Computed values

PBE0 gives a neutral tungsten-on-molybdenum antisite defect (WMo) in a sheet of WMoS4 (36-atom supercell) an electron affinity of 3.71 eV.

vdW-DF-cx gives a neutral zinc-on-magnesium antisite defect (ZnMg) (site 2 of 2) in Mg3ZnO4 (Cmmm) (32-atom supercell) a theoretical widest gap near the Fermi level of 3.280 eV and a theoretical gap between filled and empty levels of 3.280 eV.

r²SCAN gives Cr2In (I4/mmm) a lattice constant a of 3.013 Å, a lattice constant c of 9.472 Å, a density of 8.451 g/cm³, a mean distance to the nearest neighbour of 2.523 Å and a shortest distance between two atoms of 2.378 Å.

WC gives ZrGa2-type TiAl2 (010) (6.0 Å slab) (remark: doubtful: it includes the strain energy of another functional's geometry) a surface energy of 1.73 J/m2.

WC gives zinc substituting for aluminum (ZnAl) (site 2 of 2) in InGaAlAs3 (P3m1) (25% Zn-doped) (remark: doubtful: a missing or small moment may come from starting with too little spin, or none) a net spin moment of the cell of 0.000 μB and a largest spin moment on one atom of 0.000 μB.

HSE06@PBE predicts that wurtzite germanium carbide (10-10) (H-passivated thin film, t = 14.1 Å) has a theoretical smallest direct gap of 3.397 eV.

PBE predicts that a neutral potassium vacancy defect (VK) in buetschliite (K2CaC2O6) (33-atom supercell) (remark: doubtful: the moment doesn't fit the electron count, so bands are partly filled on this k-mesh) has a net spin moment of the cell of 0.778 μB and a largest spin moment on one atom of 0.043 μB.

PBEsol predicts that a neutral phosphorus vacancy defect (VP) in BaZn2P2 (I4/mmm) (25-atom supercell) (remark: doubtful) has a density of states within about 0.4 eV of the Fermi level of 0.141 states/eV per atom.

AM05 predicts that SnGeO4 (001) (P-42_1m) (12.2 Å slab) has a work function of 5.71 eV.

PBE gives Sr2HfTiO6 (Fm-3m) a density of 6.232 g/cm³, a mean distance to the nearest neighbour of 2.160 Å, a lattice constant a of 8.094 Å, a mean distance from Ti to its 6 nearest neighbours of 1.971 Å and a mean distance from Hf to its 6 nearest neighbours of 2.076 Å.

vdW-DF2 gives Zr2Ti3N5 (R-3m) a density of states within about 0.4 eV of the Fermi level of 0.396 states/eV per atom.

PBE gives 4H-carborundum (10-10) (H-passivated thin film, t = 5.4 Å) a theoretical smallest direct gap of 3.165 eV. When bulk SiC (cubic, F-43m) is measured, the smallest direct gap is 6.0 eV (300 K).

WC gives a neutral copper-on-sulfur antisite defect (CuS) (5-fold site) in covellite cupric sulfide (supercell of 36 atoms, under copper-rich conditions) (remark: doubtful: it includes the strain energy of another functional's geometry) a defect formation energy of 3.41 eV.

HSE06 predicts that Ba2MnCoO6 (P-3m1) (remark: doubtful: the run may have ended in a false, metastable or unconverged electronic or spin state) has a net moment of 0.20 μB/atom.

MACE-MPA-0+D3(BJ) (machine-learned potential) predicts that ZnSnSb2 (Fdd2) has a volume of 30.9 Å³/atom.

LDA predicts that Sb8Te5S7 (Pm) has a mean electron mass of 0.27 m_e.

r2SCAN+D3(BJ) predicts that α-cristobalite silicon dioxide (100) (P4_32_12) (5.0 Å slab) has an ionization energy of 8.95 eV. Experiment gives SiO2 (amorphous) an ionisation energy of 9.4 eV.

PBE gives InGaScAlO6 (Cm) (remark: doubtful: the cell and its end members may not have kept one structure) an energy of mixing from InGaAl2O6 and InGaSc2O6 in the Cm structure of 6.400 meV/atom.

PBE gives Cd2SeTe (P3m1) an energy of formation of -0.53 eV/atom.

revPBE predicts that a neutral lithium vacancy defect (VLi) (13-fold site) in Li2Si (R-3m) (24-atom supercell) has a density of states within about 0.4 eV of the Fermi level of 0.189 states/eV per atom.

HSE06@PBE predicts that a two-dimensional (2D) nanosheet of PtPdSe2S2 (Pc) (2-layer slab) has a theoretical band gap of 1.35 eV.

LDA gives tellurium substituting for phosphorus (TeP) in Ga3NPAs (P3m1) (1 of 4 replaced) a substitution energy of 1.12 eV.

PBEsol gives the (0001) surface of C40 VSi2 (P6422) (6.4 Å film) a work function of 4.08 eV. Experiment gives VSi2 (P6222) a work function of 3.2 eV (298 K).

AM05 gives Hf8B3NO4 (R-3m) a density of states within about 0.4 eV of the Fermi level of 0.282 states/eV per atom.